First-principles data

| Crystal | Space group | Method | Result |
|---|---|---|---|
| ZrPt$_4$Al$_3$ | R$\bar{3}$m, rhombohedral | DFT (r2SCAN) | nearest-neighbour Pt–Al distance 2.49 angstrom; nearest-neighbour Zr–Pt distance 2.90 angstrom |
| Sr$_2$Pb$_2$Cu$_2$RuO$_8$Cl | P4/mmm, tetragonal | DFT (r2SCAN) | nearest-neighbour Ru–O distance 1.93 angstrom; nearest-neighbour Cu–O distance 1.94 angstrom; nearest-neighbour Pb–O distance 2.44 angstrom; nearest-neighbour Sr–O distance 2.75 angstrom; nearest-neighbour Pb–Cl distance 3.35 angstrom |
| C7H4AgBrO3 | P2_1/c, monoclinic | r²SCAN+rVV10 | nearest-neighbour H–O distance 1.01 angstrom; nearest-neighbour H–C distance 1.08 angstrom; nearest-neighbour C–O distance 1.25 angstrom; d$_{NN}$(C–C) 1.38 angstrom; nearest-neighbour C–Br distance 1.90 angstrom; nearest-neighbour Ag–O distance 2.19 angstrom |
| Ti3MoGa2 | P4/mmm | DFT (r2SCAN) | nearest-neighbour Ti–Mo distance 2.70 angstrom; nearest-neighbour Ti–Ga distance 2.72 angstrom |